Simulation summary

- CaNb2CN2 in R-3m: linear response in r2SCAN electron-phonon coupling strength 0.31